DFT (r2SCAN) gives SrAu5In intermetallic (space group I-4m2) a modulus of rigidity of 21 GPa and a Young's modulus of elasticity of 58 GPa. DFT (r2SCAN) predicts that Ti4ZnGa11 intermetallic (space group P4mm) has a r2SCAN-calculated ΔΔE_ads(H − S) of 1.70 eV. DFT (r2SCAN) gives the melilite-type Ba2MgGe2O7 (101) surface an adsorption energy of H2O calculated with the r²SCAN functional of -1.34 eV. DFT (r2SCAN) predicts that praseodymium manganese silicide (PrMnSi2) (space group Cmcm) has a modulus of rigidity of 67 GPa and a Young's modulus of elasticity of 158 GPa. DFT (r2SCAN) gives L12 uranium trialuminide (transition: Néel) an energy of the spin-disordered state relative to the magnetically ordered state of 67 meV per spin, a retention of local moment size upon spin disordering of 99 % and a P(spin-disordered) − P(spin-ordered) of 0.2 GPa. r2SCAN+rVV10 predicts that the (010) surface of Ag2SnSe3 (space group Cc) has an E_surf of 0.54 J/m2. r2SCAN+D4 predicts that bismuth diselenide (space group C2/m) has a formation energy per atom of -0.34 eV/atom. hybrid DFT (HSE06) predicts that aluminum arsenide has a computed band-gap energy of 2.08 eV. In experiments on AlAs (F-43m), the band gap is 2.16 eV (approximate). r2SCAN+rVV10 predicts that Ge7MoTe16 (space group I-4) has a V/N of 33.3 Å^3/atom. r2SCAN+rVV10 predicts that the Suzuki-type Li6MgBr8 (100) surface (space group Fm-3m) has an EA (semi-local DFT) of 1.43 eV and a semilocal ionization energy of 6.97 eV. DFT (r2SCAN) predicts that cadmium zinc sulfide (CdZn2S3) (space group C222_1) has a crystallographic density D_x of 4.40 g/cm3, an energy above the lowest-energy combination of other phases of 13 meV atom⁻¹ and an atomization energy per atom of 3.04 eV/atom. DFT (r2SCAN) gives the (0001) surface of Hf5NiSn3 (space group P63/mcm) (no spin) a work function φ of 3.50 eV. DFT (r2SCAN) gives a (010)-oriented surface of iron aluminum silicide (Fe3Al2Si4) (space group Cmcm) (no spin) a work function φ of 3.90 eV. DFT (r2SCAN) gives Ta5Co intermetallic (space group C2/m) a modulus of rigidity of 77 GPa and a Young's modulus of elasticity of 205 GPa. DFT (r2SCAN) predicts that yttrium zirconium nitride (YZr4N5) (space group Immm) has a formation energy per atom of -1.93 eV/atom. DFT (r2SCAN) gives Sc5Pt2Sb (space group I4/mcm) a magnetic moment per atom of 0.00 Bohr magnetons per atom.